Computed values

monoclinic Ti$_{3}$CrN$_{4}$(010) surface [C2/m], t$_{film}$ = 7.4 Å | optB88-vdW | magnetization M 0.2 μB per atom
trigonal CdZn$_{2}$Se$_{3}$ [P3m1] | LDA | a 4.021 Å | lattice parameter c 9.951 Å | crystal density 5.721 g/cm^3 | average nearest-neighbor distance ⟨d$_{NN}$⟩ 2.434 Å | minimum interatomic distance 2.398 Å
monoclinic Ag$_{2}$As$_{2}$S$_{3}$Se$_{3}$ [Cm] | GGA-PBE | mean Se–neighbor distance (4 nearest neighbors) 2.643 Å
RuNi3 [Pmmn], (001) surface, 8.6 Å film | LDA | computed electronic band gap 0.0 eV